DFT results

[HISS] extra In atom at an interstitial site near the amorphous HfO2/amorphous InGaZn4O7 interface, 6.0 Å into the amorphous HfO2 from interface 1, bonded to 6 O at charge +3, bonded to 1 Hf + 3 O at charge +1 (remark: one site in one model; one charge is only metastable; not converged with the cell's size; the same calculation in HSE06 missed its lab check): trap energy ET − EV for the +3/+2 transition, with respect to the a-InGaZn4O7 valence band = 4.64 eV, trap energy ET − EV for the +2/+1 transition, with respect to the a-InGaZn4O7 valence band = 4.01 eV